Computed values

Crystal	Case	Functional	Cu-O bond length in the transition state (breaking bond) [Å]	Absolute value of the transition-state imaginary frequency, frozen slab [cm-1]	Bader charge on the adsorbate in the transition state (net) [e]	ZPE(TS) − ZPE(reactant state) [eV]
the reaction CuO(Me-amd)* → Cu(Me-amd)* + O* on Cu(111)	Me-amd: N,N'-dimethylacetamidinate	rev-vdW-DF2	2.57	70	-1.03	-0.02